Relaxed structures from a DFT study of Sn on Si's site near the interface of Si4O5N2 on Si(001)

They can include metastable forms and reference structures, such as a clean host or a free molecule. Learned potentials proposed many of the starting structures, and made any amorphous part.

A periodic cell (H6N22O54Si153Sn), relaxed in HSE06:
236
Lattice="11.5491 0 0 0 11.5491 0 -0.5436 -0.5228 28.8671" pbc="T T T"
O 10.897 7.374 0.203
O 0.406 11.329 0.356
O 3.302 11.303 0.365
Si 2.188 3.212 0.487
Si 9.394 3.82 0.528
Si 10.318 11.428 0.494
O 5.038 6.034 0.611
Si 4.945 11.244 0.63
Si 4.546 7.573 0.68
Si 5.198 3.283 0.803
O 1.594 4.656 0.997
Si 9.451 7.491 1.025
Si 2.263 7.735 1.084
Si 1.852 11.353 1.172
Si 9.61 1.796 1.824
O 5.571 8.072 1.846
Si 5.401 5.237 2.034
Si 9.54 9.617 1.986
Si 5.517 1.464 2.124
Si 9.383 5.527 2.2
Si 1.71 5.777 2.192
Si 1.905 1.791 2.306
Si 5.538 9.662 2.299
Si 1.816 9.495 2.482
Si 7.608 1.732 3.26
Si 11.392 1.892 3.427
Si 7.367 5.593 3.382
Si 7.612 9.667 3.411
Si 11.329 5.646 3.526
Si 3.629 5.574 3.557
Si 11.312 9.499 3.556
Si 3.765 1.717 3.667
Si 3.717 9.581 3.783
Si 7.499 3.659 4.73
Si 7.497 7.605 4.695
Si 11.362 -0.058 4.812
Si 7.593 -0.048 4.83
Si 3.706 3.687 4.942
Si 11.377 3.734 4.881
Si 3.699 7.528 4.91
Si 11.311 7.568 4.888
Si 3.678 -0.092 5.097
Si 9.477 -0.081 6.215
Si 5.656 3.683 6.228
Si 9.409 3.713 6.173
Si 1.728 7.555 6.211
Si 5.651 7.562 6.198
Si 9.368 7.562 6.182
Si 1.679 -0.095 6.264
Si 5.687 -0.108 6.256
Si 1.747 3.696 6.253
Si 1.711 9.496 7.549
Si 9.429 9.508 7.536
Si 1.724 1.794 7.626
Si 5.636 1.784 7.614
Si 9.447 1.814 7.589
Si 1.746 5.642 7.589
Si 5.657 5.634 7.563
Si 9.414 5.64 7.554
Si 5.634 9.489 7.566
Si 3.682 1.766 8.929
Si 3.702 5.643 8.919
Si 11.353 5.641 8.931
Si 3.656 9.508 8.873
Si 7.536 9.507 8.939
Si 11.355 9.499 8.91
Si 7.538 1.775 8.966
Si 11.363 1.791 8.967
Si 7.534 5.638 8.964
Si -0.176 -0.151 10.317
Si 3.663 -0.158 10.287
Si 7.521 -0.144 10.339
Si -0.174 3.707 10.3
Si 3.686 3.69 10.264
Si 7.522 3.695 10.291
Si -0.172 7.597 10.271
Si 3.664 7.607 10.251
Si 7.535 7.591 10.29
Si 1.773 3.668 11.636
Si 5.596 3.694 11.634
Si 9.44 3.654 11.622
Si 1.75 7.565 11.647
Si 9.467 7.613 11.629
Si 5.583 7.669 11.608
Si 1.765 -0.165 11.685
Si 5.562 -0.151 11.672
Si 9.457 -0.148 11.689
Si 9.485 5.624 12.84
Si 5.535 5.705 12.842
Si 5.561 1.769 13.018
Si 1.757 5.597 12.959
Si 1.747 1.762 13.054
Si 9.444 1.769 13.054
Si 1.805 9.462 13.07
Si 5.615 9.526 13.11
Si 9.448 9.497 13.072
Si 7.515 5.784 14.029
Si -0.211 5.443 14.244
Si 3.696 5.678 14.302
Si -0.184 1.712 14.432
Si 7.481 1.73 14.375
Si 3.672 1.815 14.431
Si -0.15 9.414 14.386
Si 3.71 9.454 14.52
Si 7.556 9.622 14.509
Si 7.332 3.869 15.271
Si -0.126 7.364 15.526
Si 7.531 7.543 15.584
Si 3.608 3.812 15.732
Si -0.189 -0.242 15.784
Si 3.724 -0.105 15.8
Si -0.266 3.618 15.821
Si 3.739 7.469 15.868
Si 7.612 -0.018 16.039
Si 9.066 3.861 16.738
Si 5.62 4.446 16.777
Si 9.485 7.071 16.773
Si 5.786 6.794 16.946
Si 1.688 6.873 16.916
Si 1.736 0.184 17
H 1.719 1.684 16.991
Si 1.699 4.374 17.045
Si 5.566 -0.051 17.291
Si 9.671 -0.06 17.442
N 9.297 5.42 17.419
O 8.289 2.746 17.74
O 1.383 7.82 18.226
O 5.356 10.109 18.197
O 6.034 3.941 18.316
N 5.629 1.343 18.385
N 9.758 7.63 18.404
O 9.446 10.221 18.428
O 10.248 1.094 18.481
O 1.969 3.714 18.527
O 6.297 6.957 18.501
Si 6.888 2.585 18.566
Si 9.702 6.009 18.954
Si 1.835 -0.056 19.334
Si 9.373 8.936 19.407
O 11.13 5.461 19.477
Si 4.421 9.938 19.54
N 3.549 -0.109 19.578
O 3.413 8.664 19.555
Si 4.524 1.317 19.749
Si 1.809 8.366 19.68
N 1.037 1.487 19.913
Si 7.143 7.052 19.886
Si 10.861 1.314 19.985
Si 1.913 3.039 20.004
N 7.792 8.658 20.011
N 1.184 9.986 20.026
O 7.388 2.287 20.062
N 8.495 5.928 20.135
N 3.474 2.518 20.532
O 1.359 7.104 20.681
O 10.367 9.034 20.735
O 7.548 -0.322 20.813
O 10.102 2.491 20.801
Si 0.45 5.703 20.832
O 5.402 9.699 20.8
O 10.611 -0.007 20.871
H 6.142 6.824 20.931
O 1.323 4.29 20.953
Si 7.003 9.727 21.071
Si 7.024 1.169 21.197
Si -0.102 10.195 21.153
N 5.348 1.14 21.29
Si 9.028 5.643 21.742
H 2.872 0.526 22.046
Si 3.87 1.598 22.027
N 10.762 5.87 22.055
Si 9.238 2.645 22.189
O 8.651 4.144 22.205
O 7.952 1.669 22.413
O 8.096 6.68 22.567
O 7.296 9.245 22.602
O 0.539 10.363 22.64
Si 7.225 7.797 23.327
O 10.197 2.317 23.422
O 5.642 7.403 23.384
O 3.988 2.015 23.594
Si 10.964 6.133 23.756
H 1.079 4.543 23.898
O 10.815 7.709 24.136
Si 1.012 10.883 24.131
O 2.521 -0.07 24.318
O 3.236 8.071 24.339
H 7.107 4.365 24.395
N 0.841 5.41 24.363
O 9.624 5.522 24.458
O 0.046 0.518 24.615
Si 4.711 7.499 24.701
Si 3.599 1.024 24.862
Si 10.465 1.642 24.864
N 7.829 7.744 24.934
N 0.892 9.48 25.096
N 7.129 4.954 25.214
Si 8.397 6.094 25.342
O 4.912 0.247 25.41
O 4.619 6.026 25.406
Si 10.919 8.774 25.356
O 9.78 9.911 25.414
O 9.182 0.898 25.542
Si 2.194 8.483 25.532
O 10.899 2.836 25.809
N 5.374 8.614 25.833
O 3.056 1.973 26.043
Si 1.314 5.526 26.026
Si 7.053 8.829 26.044
N 7.269 10.546 26.046
Si 5.749 5.15 26.196
O 1.792 7.068 26.201
Si 8.902 11.015 26.228
O 2.461 4.458 26.45
O 2.95 9.361 26.649
Si 5.917 -0.092 26.653
N 5.119 3.672 26.802
O 10.88 8.018 26.779
Si 3.421 3.263 26.972
N 8.899 6.176 26.973
N 0.012 5.356 27.116
Si 4.439 9.097 27.176
O 6.461 1.286 27.308
O 6.312 6.012 27.468
Si 10.484 6.607 27.466
Sn 10.786 3.528 27.628
O 7.448 8.381 27.56
O 9.262 11.039 27.823
Si 6.123 2.76 27.92
N 5.081 10.534 27.885
Si 7.634 6.807 27.964
O 0.64 2.252 28.183
O 4.364 7.895 28.237
O 7.56 3.394 28.369
H 1.171 7.417 28.602
N 3.211 2.846 28.657

A periodic cell (H6N22O54Si153Sn, charge -1, net moment 1 μB), relaxed in HSE06:
236
Lattice="11.5491 0 0 0 11.5491 0 -0.5436 -0.5228 28.8671" pbc="T T T"
O 10.618 4.413 0.176
O 10.921 7.374 0.22
O 3.29 11.339 0.357
O 0.369 11.372 0.373
Si 10.28 11.456 0.547
Si 2.152 3.5 0.613
O 5.165 6.061 0.637
Si 4.932 11.281 0.638
Si 4.565 7.562 0.686
Si 5.19 3.333 0.845
Si 9.251 3.891 0.8
Si 9.472 7.464 1.038
Si 2.258 7.578 1.042
Si 1.834 11.37 1.16
Si 9.521 1.79 1.906
O 5.532 8.108 1.878
Si 1.731 5.495 1.994
Si 9.528 9.599 1.993
Si 5.432 5.272 2.087
Si 5.463 1.493 2.151
Si 1.84 1.839 2.279
Si 5.509 9.698 2.316
Si 9.261 5.596 2.373
Si 1.799 9.424 2.392
Si 7.545 1.725 3.317
Si 11.362 5.58 3.445
Si 7.59 9.68 3.424
Si 11.345 1.865 3.451
Si 3.573 5.572 3.506
Si 7.292 5.675 3.533
Si 11.321 9.469 3.536
Si 3.688 1.73 3.667
Si 3.66 9.579 3.761
Si 7.461 3.67 4.771
Si 11.332 7.511 4.833
Si 7.439 7.668 4.78
Si 11.349 11.457 4.81
Si 7.547 -0.053 4.865
Si 3.676 3.705 4.929
Si 11.356 3.723 4.878
Si 3.663 7.52 4.887
Si 3.625 11.454 5.082
Si 9.459 -0.099 6.212
Si 5.612 3.684 6.243
Si 9.392 3.712 6.179
Si 1.708 7.55 6.206
Si 9.382 7.549 6.158
Si 5.584 7.584 6.232
Si 1.648 -0.107 6.277
Si 1.724 3.695 6.251
Si 5.629 11.425 6.261
Si 9.424 9.489 7.529
Si 1.704 1.792 7.626
Si 5.597 1.776 7.614
Si 9.435 1.802 7.582
Si 1.726 5.639 7.589
Si 5.623 5.639 7.573
Si 9.398 5.641 7.552
Si 1.689 9.485 7.556
Si 5.578 9.495 7.599
Si 3.655 1.757 8.937
Si 7.517 1.762 8.949
Si 3.675 5.64 8.93
Si 11.335 5.639 8.933
Si 3.615 9.507 8.903
Si 7.518 9.493 8.924
Si 11.337 9.493 8.918
Si 11.345 1.786 8.968
Si 7.515 5.638 8.957
Si -0.191 -0.155 10.32
Si 3.637 -0.159 10.304
Si 7.508 -0.157 10.326
Si -0.19 3.703 10.298
Si 3.667 3.682 10.267
Si 7.508 3.685 10.273
Si -0.189 7.591 10.278
Si 3.64 7.599 10.268
Si 7.518 7.586 10.288
Si 9.421 3.645 11.613
Si 1.756 3.66 11.637
Si 5.588 3.683 11.621
Si 9.45 7.608 11.631
Si 5.569 7.661 11.61
Si 1.743 -0.168 11.698
Si 5.552 -0.162 11.665
Si 9.44 -0.155 11.685
Si 1.729 7.559 11.661
Si 9.47 5.612 12.834
Si 5.53 5.69 12.833
Si 5.559 1.76 13.007
Si 9.43 1.763 13.049
Si 1.744 5.585 12.961
Si 1.733 1.759 13.06
Si 1.79 9.459 13.081
Si 5.607 9.52 13.11
Si 9.436 9.493 13.075
Si 7.504 5.771 14.028
Si -0.227 5.427 14.238
Si 3.694 5.661 14.292
Si -0.2 1.705 14.43
Si 7.472 1.721 14.374
Si 3.673 1.807 14.419
Si -0.165 9.41 14.396
Si 3.704 9.447 14.518
Si 7.546 9.618 14.515
Si 7.326 3.858 15.273
Si -0.133 7.347 15.515
Si 7.527 7.534 15.579
Si 3.611 3.797 15.726
Si -0.196 -0.24 15.793
Si 3.734 -0.107 15.792
Si -0.276 3.605 15.822
Si 3.745 7.454 15.85
Si 7.613 -0.018 16.047
Si 9.058 3.846 16.742
Si 5.618 4.44 16.778
Si 9.481 7.052 16.762
H 1.723 1.708 16.947
Si 1.697 6.836 16.878
Si 5.786 6.788 16.946
Si 1.746 0.21 16.974
Si 1.701 4.347 17.036
Si 5.568 -0.046 17.297
N 9.287 5.406 17.416
Si 9.673 -0.059 17.464
O 8.286 2.733 17.75
O 1.413 7.779 18.19
O 5.361 10.106 18.19
O 6.031 3.939 18.318
N 5.629 1.339 18.404
N 9.76 7.618 18.386
O 9.449 10.203 18.419
O 10.233 1.062 18.546
O 1.978 3.7 18.525
O 6.295 6.962 18.5
Si 6.883 2.583 18.58
Si 9.697 6.002 18.948
Si 1.845 -0.058 19.295
Si 9.384 8.918 19.394
O 11.123 5.45 19.473
O 3.438 8.646 19.54
Si 4.431 9.932 19.536
N 3.553 -0.119 19.581
Si 1.832 8.345 19.632
Si 4.522 1.309 19.772
N 1.044 1.474 19.911
Si 7.143 7.061 19.886
N 1.185 9.963 19.905
Si 10.875 1.272 20.043
Si 1.912 3.03 20.006
N 7.802 8.665 20.005
O 7.377 2.306 20.08
N 8.493 5.941 20.13
N 3.47 2.51 20.549
O 1.369 7.098 20.648
O 10.399 8.993 20.702
O 7.555 -0.302 20.799
Si 0.448 5.706 20.825
O 5.418 9.705 20.793
O 10.693 -0.055 20.943
O 10.109 2.438 20.863
O 1.316 4.286 20.944
H 6.141 6.839 20.93
Si 7.02 9.742 21.064
Si -0.03 10.118 21.109
Si 7.022 1.179 21.212
N 5.345 1.138 21.312
Si 9.032 5.666 21.742
N 10.766 5.895 22.048
H 2.884 0.51 22.059
Si 3.865 1.596 22.057
Si 9.218 2.667 22.225
O 8.632 4.164 22.168
O 7.94 1.677 22.433
O 0.775 10.118 22.518
O 8.108 6.716 22.554
O 7.325 9.277 22.593
Si 7.25 7.833 23.333
O 5.667 7.449 23.384
O 10.124 2.45 23.511
O 3.963 2.023 23.621
Si 10.978 6.157 23.757
H 1.117 4.581 23.853
Si 1.059 10.781 24.006
O -0.122 0.295 24.113
O 10.81 7.721 24.177
N 0.88 5.45 24.315
O 3.287 8.133 24.337
O 2.475 -0.023 24.352
H 7.144 4.363 24.434
O 9.63 5.527 24.435
Si 10.64 1.545 24.748
Si 4.752 7.544 24.716
Si 3.585 1.042 24.912
N 7.854 7.78 24.931
N 0.919 9.479 25.092
N 7.147 4.99 25.223
Si 8.423 6.124 25.345
O 4.908 0.241 25.409
O 4.654 6.071 25.413
Si 10.95 8.775 25.412
Si 2.239 8.51 25.537
O 9.805 9.905 25.507
O 9.381 0.924 25.605
O 0.07 2.454 25.598
N 5.416 8.655 25.852
Si 1.363 5.56 25.985
N 7.307 10.61 26.042
O 3.123 1.977 26.135
Si 7.099 8.881 26.051
Si 5.773 5.186 26.217
O 1.871 7.085 26.183
Si 8.952 11.062 26.273
O 2.514 4.493 26.4
Si 5.93 -0.056 26.658
O 2.984 9.391 26.656
N 5.136 3.724 26.849
O 10.963 8.022 26.831
Si 3.428 3.316 27.029
N 0.041 5.364 27.015
N 8.939 6.234 26.957
Sn 10.792 3.449 27.189
Si 4.471 9.123 27.197
O 6.449 1.333 27.303
O 6.35 6.074 27.46
Si 10.532 6.587 27.481
O 7.497 8.43 27.564
O 9.221 -0.465 27.88
N 5.101 10.568 27.902
Si 6.126 2.792 27.968
Si 7.683 6.848 27.96
O 0.679 2.573 28.258
O 4.378 7.925 28.261
O 7.549 3.385 28.482
H 1.234 7.329 28.544
N 3.193 3.018 28.742

A periodic cell (H6N22O54Si153Sn, charge -2), relaxed in HSE06:
236
Lattice="11.5491 0 0 0 11.5491 0 -0.5436 -0.5228 28.8671" pbc="T T T"
O 10.887 7.346 0.205
O 0.41 11.312 0.37
O 3.304 11.296 0.373
Si 2.153 3.235 0.453
Si 10.323 11.44 0.533
O 5.093 6.056 0.632
Si 4.948 11.268 0.641
Si 4.571 7.581 0.704
Si 5.195 3.296 0.775
O 1.656 4.684 1.023
Si 9.448 7.451 1.031
Si 8.404 3.699 1.119
Si 2.281 7.737 1.104
Si 1.855 11.369 1.184
Si 9.611 1.789 1.871
O 5.584 8.1 1.87
Si 5.452 5.223 2.04
Si 9.533 9.596 1.992
Si 5.538 1.489 2.118
Si 1.722 5.783 2.216
Si 1.907 1.817 2.298
Si 9.353 5.522 2.26
Si 5.553 9.689 2.319
Si 1.822 9.506 2.493
Si 7.615 1.725 3.25
Si 11.401 1.869 3.435
Si 7.361 5.667 3.439
Si 11.321 5.653 3.536
Si 7.618 9.686 3.452
Si 3.654 5.585 3.561
Si 11.311 9.495 3.564
Si 3.771 1.716 3.651
Si 3.722 9.59 3.796
Si 7.499 3.669 4.707
Si 11.367 -0.063 4.829
Si 7.472 7.645 4.762
Si 7.576 -0.026 4.872
Si 3.714 3.687 4.935
Si 11.379 3.728 4.878
Si 3.704 7.533 4.926
Si 11.314 7.568 4.904
Si 3.681 -0.081 5.106
Si 9.475 -0.089 6.228
Si 1.751 3.695 6.245
Si 5.667 3.682 6.221
Si 9.401 3.716 6.165
Si 1.729 7.563 6.223
Si 5.634 7.586 6.244
Si 9.369 7.578 6.202
Si 1.682 -0.104 6.276
Si 5.679 11.425 6.284
Si 1.724 1.796 7.626
Si 5.631 1.786 7.615
Si 9.446 1.817 7.586
Si 1.747 5.639 7.588
Si 5.651 5.631 7.566
Si 9.415 5.64 7.551
Si 1.717 9.496 7.57
Si 5.608 9.496 7.613
Si 9.439 9.513 7.557
Si 3.68 1.767 8.932
Si 3.699 5.641 8.924
Si 11.353 5.64 8.929
Si 3.642 9.509 8.913
Si 7.536 9.508 8.948
Si 11.36 9.5 8.927
Si 7.537 1.772 8.963
Si 11.361 1.793 8.965
Si 7.533 5.638 8.961
Si -0.177 -0.146 10.322
Si 3.654 -0.149 10.303
Si 7.519 -0.143 10.343
Si -0.175 3.707 10.298
Si 3.681 3.688 10.267
Si 7.52 3.693 10.286
Si -0.17 7.592 10.277
Si 3.657 7.598 10.268
Si 7.533 7.588 10.291
Si 1.768 3.665 11.638
Si 5.595 3.69 11.63
Si 9.436 3.651 11.617
Si 9.465 7.609 11.628
Si 5.582 7.663 11.612
Si 1.757 -0.161 11.696
Si 5.56 -0.152 11.674
Si 9.455 -0.147 11.691
Si 1.744 7.556 11.658
Si 9.482 5.618 12.837
Si 5.534 5.698 12.841
Si 5.559 1.767 13.016
Si 1.752 5.589 12.964
Si 1.739 1.763 13.06
Si 9.438 1.769 13.052
Si 1.798 9.46 13.072
Si 5.611 9.522 13.11
Si 9.445 9.494 13.07
Si 7.513 5.777 14.027
Si -0.218 5.433 14.242
Si 3.695 5.67 14.299
Si -0.193 1.71 14.432
Si 7.476 1.726 14.374
Si 3.67 1.811 14.427
Si -0.157 9.408 14.387
Si 3.705 9.448 14.516
Si 7.552 9.617 14.508
Si 7.327 3.864 15.269
Si -0.133 7.354 15.521
Si 7.528 7.537 15.58
Si 3.604 3.804 15.728
Si -0.2 -0.245 15.781
Si 3.719 -0.109 15.792
Si -0.276 3.61 15.822
Si 3.737 7.462 15.86
Si 7.606 -0.022 16.036
Si 9.057 3.852 16.738
Si 5.613 4.445 16.77
Si 9.479 7.057 16.768
Si 5.782 6.791 16.941
Si 1.687 6.855 16.898
Si 1.729 0.191 16.985
H 1.712 1.69 16.97
Si 1.693 4.362 17.037
Si 5.557 -0.054 17.283
Si 9.662 -0.068 17.442
N 9.287 5.41 17.418
O 8.279 2.736 17.739
O 1.388 7.799 18.209
O 5.35 10.104 18.187
O 6.024 3.941 18.31
N 5.614 1.341 18.375
N 9.752 7.62 18.394
O 9.436 10.205 18.415
O 10.234 1.07 18.499
O 1.964 3.703 18.52
O 6.291 6.953 18.495
Si 6.873 2.582 18.56
Si 9.691 6.002 18.954
Si 1.824 -0.062 19.311
Si 9.365 8.922 19.396
O 11.12 5.456 19.474
O 3.413 8.653 19.543
Si 4.415 9.932 19.53
N 3.537 -0.119 19.561
Si 4.508 1.31 19.741
Si 1.807 8.351 19.66
N 1.025 1.478 19.904
Si 7.133 7.049 19.886
Si 10.851 1.291 20.004
Si 1.898 3.032 19.999
N 7.783 8.657 19.998
N 1.172 9.971 19.968
O 7.363 2.293 20.058
N 8.483 5.929 20.13
N 3.461 2.509 20.523
O 1.353 7.097 20.665
O 10.367 9.012 20.712
O 7.539 -0.315 20.783
O 10.074 2.464 20.8
Si 0.433 5.7 20.838
O 5.399 9.7 20.787
O 10.635 -0.032 20.897
O 1.305 4.282 20.94
H 6.121 6.825 20.919
Si 7.001 9.732 21.06
Si -0.084 10.154 21.134
Si 7.005 1.168 21.189
N 5.33 1.124 21.276
Si 9.014 5.655 21.749
H 2.853 0.513 22.021
Si 3.853 1.582 22.023
N 10.745 5.884 22.049
Si 9.21 2.647 22.192
O 8.624 4.147 22.172
O 7.919 1.672 22.407
O 8.072 6.712 22.531
O 7.306 9.27 22.587
O 0.628 10.232 22.583
Si 7.222 7.824 23.328
O 10.156 2.337 23.419
O 5.636 7.452 23.366
O 3.979 1.988 23.583
Si 10.95 6.134 23.768
H 0.865 4.423 24.008
Si 1.035 10.813 24.081
O 10.805 7.705 24.16
O 2.526 -0.101 24.293
N 0.816 5.381 24.339
O 3.247 8.115 24.325
O 0.003 0.427 24.396
H 7.115 4.355 24.401
O 9.577 5.525 24.406
Si 4.716 7.536 24.699
Si 10.56 1.627 24.826
Si 3.595 0.994 24.861
N 7.826 7.766 24.922
N 0.898 9.46 25.099
N 7.106 4.984 25.188
Si 8.385 6.107 25.34
O 4.912 0.208 25.38
O 4.614 6.061 25.381
Si 10.925 8.76 25.4
Si 2.2 8.462 25.538
O 9.792 9.905 25.456
O 9.287 0.912 25.579
O -0.33 2.75 25.695
N 5.384 8.642 25.836
O 3.062 1.94 26.037
Si 1.274 5.494 26.026
N 7.294 10.571 26.045
Si 7.067 8.852 26.052
Si 5.729 5.168 26.178
O 1.809 7.034 26.152
Si 8.935 11.038 26.261
O 2.461 4.446 26.389
Si 5.919 -0.088 26.641
O 2.95 9.333 26.664
N 5.086 3.689 26.751
O 10.906 8.005 26.814
N 8.898 6.217 26.948
Si 3.392 3.259 26.954
N -0.005 5.317 27.09
O 6.436 1.312 27.248
Si 4.447 9.102 27.191
O 6.304 6.04 27.433
Sn 10.572 3.384 27.541
Si 10.503 6.558 27.468
O 7.447 8.393 27.564
Si 6.09 2.784 27.871
N 5.079 10.55 27.884
O 9.257 11.036 27.859
Si 7.638 6.809 27.956
O 0.605 2.237 28.2
O 7.513 3.426 28.344
O 4.388 7.907 28.257
N 3.191 2.858 28.636
H 1.185 7.404 28.62

A periodic cell (H6N22O54Si153Sn, charge -1, net moment 1 μB), relaxed in HSE06:
236
Lattice="11.5491 0 0 0 11.5491 0 -0.5436 -0.5228 28.8671" pbc="T T T"
O 10.892 7.368 0.202
O 0.409 11.322 0.338
O 3.297 11.297 0.352
Si 2.185 3.208 0.485
Si 9.385 3.812 0.54
Si 10.321 11.424 0.495
O 5.03 6.03 0.607
Si 4.94 11.241 0.632
Si 4.538 7.568 0.676
Si 5.196 3.279 0.807
O 1.592 4.656 0.985
Si 9.448 7.488 1.032
Si 2.257 7.732 1.087
Si 1.85 11.348 1.166
Si 9.605 1.786 1.824
O 5.574 8.074 1.827
Si 5.398 5.234 2.034
Si 9.536 9.616 1.985
Si 5.514 1.459 2.122
Si 9.374 5.522 2.203
Si 1.704 5.771 2.19
Si 1.901 1.786 2.3
Si 5.538 9.659 2.296
Si 1.812 9.494 2.481
Si 7.604 1.73 3.254
Si 11.388 1.885 3.425
Si 7.359 5.593 3.382
Si 7.609 9.664 3.409
Si 11.323 5.639 3.524
Si 3.624 5.568 3.554
Si 11.308 9.494 3.556
Si 3.76 1.714 3.664
Si 3.715 9.576 3.778
Si 7.487 3.656 4.73
Si 7.492 7.602 4.7
Si 11.359 -0.064 4.814
Si 7.59 -0.05 4.83
Si 3.698 3.683 4.942
Si 11.369 3.728 4.88
Si 3.693 7.523 4.909
Si 11.306 7.562 4.889
Si 3.676 11.452 5.094
Si 9.473 -0.087 6.216
Si 5.648 3.684 6.23
Si 9.399 3.709 6.171
Si 1.723 7.549 6.212
Si 5.645 7.559 6.2
Si 9.363 7.555 6.184
Si 1.678 -0.103 6.265
Si 5.683 -0.111 6.255
Si 1.739 3.691 6.252
Si 9.425 9.502 7.534
Si 1.719 1.79 7.625
Si 5.628 1.783 7.612
Si 9.44 1.811 7.585
Si 1.738 5.636 7.589
Si 5.645 5.632 7.563
Si 9.41 5.634 7.552
Si 1.709 9.489 7.552
Si 5.625 9.487 7.566
Si 3.676 1.762 8.93
Si 3.694 5.642 8.923
Si 11.347 5.635 8.932
Si 3.651 9.504 8.881
Si 7.531 9.504 8.935
Si 11.35 9.494 8.911
Si 7.531 1.771 8.963
Si 11.355 1.786 8.965
Si 7.527 5.635 8.96
Si -0.184 -0.154 10.319
Si 3.655 -0.161 10.292
Si 7.514 -0.149 10.338
Si -0.177 3.702 10.301
Si 3.679 3.686 10.266
Si 7.515 3.692 10.289
Si -0.179 7.592 10.273
Si 3.655 7.601 10.26
Si 7.527 7.587 10.288
Si 9.433 3.649 11.62
Si 1.767 3.662 11.638
Si 5.59 3.69 11.632
Si 1.742 7.562 11.648
Si 9.46 7.612 11.626
Si 5.578 7.665 11.609
Si 1.755 -0.167 11.686
Si 5.556 -0.156 11.672
Si 9.45 -0.151 11.689
Si 9.479 5.621 12.838
Si 5.53 5.699 12.843
Si 5.554 1.765 13.016
Si 1.751 5.593 12.958
Si 1.74 1.758 13.057
Si 9.436 1.765 13.055
Si 1.796 9.46 13.069
Si 5.607 9.522 13.111
Si 9.44 9.493 13.072
Si 7.51 5.778 14.032
Si -0.218 5.441 14.245
Si 3.69 5.675 14.305
Si -0.192 1.71 14.435
Si 7.472 1.727 14.377
Si 3.667 1.811 14.434
Si -0.157 9.411 14.387
Si 3.7 9.45 14.52
Si 7.548 9.617 14.512
Si 7.324 3.865 15.276
Si -0.133 7.362 15.528
Si 7.523 7.538 15.587
Si 3.602 3.807 15.734
Si -0.198 -0.246 15.785
Si 3.718 -0.109 15.802
Si -0.273 3.617 15.822
Si 3.731 7.467 15.87
Si 7.606 -0.023 16.038
Si 9.06 3.858 16.739
Si 5.613 4.444 16.78
Si 9.477 7.069 16.772
Si 5.778 6.788 16.947
Si 1.682 6.869 16.914
Si 1.727 0.183 16.999
H 1.705 1.682 17.006
Si 1.693 4.374 17.042
Si 5.561 -0.056 17.29
Si 9.663 -0.063 17.441
N 9.288 5.418 17.423
O 8.286 2.746 17.751
O 1.377 7.816 18.23
O 5.353 10.107 18.207
O 6.025 3.938 18.324
N 5.625 1.338 18.391
N 9.751 7.628 18.409
O 9.442 10.222 18.437
O 10.239 1.091 18.486
O 1.962 3.715 18.53
O 6.289 6.955 18.506
Si 6.882 2.583 18.568
Si 9.695 6.007 18.954
Si 1.828 -0.059 19.33
Si 9.368 8.934 19.408
O 11.123 5.458 19.482
Si 4.415 9.936 19.544
N 3.541 -0.112 19.586
O 3.407 8.662 19.564
Si 4.519 1.313 19.749
Si 1.802 8.363 19.68
N 1.031 1.485 19.917
Si 7.137 7.05 19.886
Si 10.855 1.311 19.986
Si 1.906 3.037 20.002
N 7.787 8.655 20.016
N 1.177 9.983 20.028
O 7.38 2.286 20.067
N 8.489 5.925 20.138
N 3.468 2.516 20.533
O 1.353 7.101 20.686
O 10.361 9.032 20.74
O 7.541 -0.325 20.82
O 10.095 2.489 20.803
Si 0.444 5.7 20.833
O 5.395 9.696 20.807
O 10.606 -0.007 20.877
H 6.14 6.824 20.936
O 1.317 4.287 20.957
Si 6.996 9.723 21.073
Si 7.016 1.167 21.2
Si -0.108 10.194 21.154
N 5.341 1.137 21.293
Si 9.023 5.64 21.743
H 2.864 0.525 22.048
Si 3.862 1.596 22.026
N 10.757 5.866 22.057
Si 9.231 2.641 22.19
O 8.646 4.141 22.21
O 7.944 1.668 22.416
O 8.093 6.677 22.57
O 7.291 9.242 22.605
O 0.534 10.363 22.642
Si 7.221 7.793 23.328
O 10.191 2.308 23.421
O 5.638 7.397 23.383
O 3.981 2.013 23.594
Si 10.959 6.129 23.757
H 1.071 4.538 23.898
O 10.811 7.705 24.135
Si 1.007 10.882 24.133
O 2.517 -0.072 24.318
O 3.233 8.065 24.336
H 7.106 4.361 24.396
N 0.837 5.406 24.362
O 9.619 5.52 24.459
O 0.044 0.517 24.62
Si 4.708 7.494 24.702
Si 3.595 1.022 24.863
Si 10.46 1.64 24.868
N 7.825 7.741 24.934
N 0.888 9.476 25.094
N 7.125 4.953 25.213
Si 8.393 6.092 25.345
O 4.909 0.243 25.407
O 4.617 6.021 25.405
Si 10.915 8.77 25.356
O 9.776 9.908 25.411
O 9.177 0.891 25.541
Si 2.191 8.479 25.529
O 10.889 2.837 25.809
N 5.37 8.611 25.83
O 3.053 1.971 26.042
Si 1.31 5.522 26.028
Si 7.047 8.825 26.045
N 7.265 10.542 26.043
Si 5.746 5.145 26.199
O 1.788 7.065 26.197
Si 8.898 11.009 26.23
O 2.46 4.456 26.445
O 2.947 9.362 26.64
Si 5.912 -0.097 26.653
N 5.117 3.668 26.8
O 10.876 8.014 26.778
Si 3.419 3.261 26.976
N 8.895 6.175 26.973
N 0.006 5.351 27.112
Si 4.434 9.093 27.175
O 6.456 1.283 27.302
O 6.311 6.011 27.466
Si 10.481 6.603 27.468
Sn 10.778 3.523 27.637
O 7.443 8.378 27.559
O 9.26 11.031 27.82
Si 6.121 2.755 27.925
N 5.077 10.529 27.881
Si 7.633 6.805 27.97
O 0.646 2.253 28.17
O 4.349 7.883 28.223
O 7.561 3.387 28.363
H 1.169 7.414 28.602
N 3.21 2.843 28.655
